We ran r2SCAN+SOC on the (100) surface of YRh3P (space group I4mm) (7.9 Å film) and found that its work function is 4.1 eV. We ran r²SCAN on YLuBiSbO8 (space group C2, No. 5) and found that its transverse sound velocity vt of the polycrystalline aggregate is 2.956 km s⁻¹ and its Debye temperature (elastic) is 422.9 K. When a neutral Hf vacancy in HfAuAg (space group P4/nmm) (24-atom cell) is calculated with GGA-PBEsol, the N(E) within ~0.4 eV of EF is 0.529 states/eV per atom. When a Bi atom occupying an Y lattice site (BiY) (next to 6 Se) in Y4Se3S (space group Pm-3m, No. 221) (1 in 16) is calculated with MS1 (remark: doubtful: the average over energy may be far from the value at the Fermi level itself, and can even change the other way), the N(E) within ~0.4 eV of EF is 0.463 states/eV per atom. When a neutral Li-site vacancy (v_Li) (site 5 of 5) in Li3VF6 (space group C2/c, No. 15) (60-atom cell) is calculated with WC, the net spin magnetic moment per cell is 11 μ_B and the largest local spin magnetic moment μ_spin is 1.388 μ_B. We ran HSE on the (100) surface plane of LaIrPtSi2 (space group P4/nmm, No. 129) (6.3 Å film) and found that its calculated Eg is 0.0 eV. When the (11-20) surface of Cr2InCl6 (space group P-31m) (6.2 Å film) is calculated with DFT-LDA, the largest local spin magnetic moment μ_spin is 3.236 μ_B. When Sc3Ir2Ni (space group P4/mmm, No. 123) is calculated with PET-OMat-S (machine-learned potential) (remark: without LO-TO splitting), the highest optical phonon frequency at Γ is 329 cm^-1. When KN3 (space group R-3m, No. 166) is calculated with optB88-vdW, the formation enthalpy is -0.3 eV per atom. Experimentally, KN3 (I4/mcm) has a formation enthalpy of -1.4 kJ/mol (298 K). When WGe2 (space group I4/mmm, No. 139) is calculated with rev-vdW-DF2, the N(E) within ~0.4 eV of EF is 0.301 states/eV per atom. We ran HSE on Ba4SrAu2O8 (space group I4/mmm, No. 139) and found that its calculated largest eigenvalue gap in the neighborhood of the Fermi level is 2.795 eV and its calculated gap between the highest occupied and lowest unoccupied levels is 2.795 eV. We ran GGA-PBEsol on Mg2LaPd2 (space group I4/mmm, No. 139) and found that its bulk modulus is 76 GPa.